DFT results

DFT (r2SCAN) predicts that a (10-10) slab of InTeS2 (R-3m) (6.5 Å film) (remark: doubtful: the reference from which the result counts may be unsound) has a surface energy of 0.40 J/m2.
DFT (r2SCAN) predicts that the neutral Nb vacancy in Mo2NbTaC3 (R3m) (28-atom cell) has a mean outward shift of the defect site's first shell of neighbours of 0.030 Å and a largest shift of a host atom of 0.075 Å.
hybrid DFT (HSE06) gives MgRh2PtB (P4/mmm) a density of states within about 0.4 eV of the Fermi level of 0.477 states/eV per atom.
TASK gives O substituting for F (site 1 of 3) in copper fluorosilicate (CuSiF6) (P-1) (16.7% O) a net spin moment of the cell of 2 μB and a largest spin moment on one atom of 0.854 μB.